First-principles data

Compound, Space group, Theory, Energy liberated on incorporation of O2 [eV per molecule], Gravimetric O2 uptake in the first step [%]
trigonal AgGaP2Se6, No. 163, r²SCAN+rVV10, 6.12, 11.5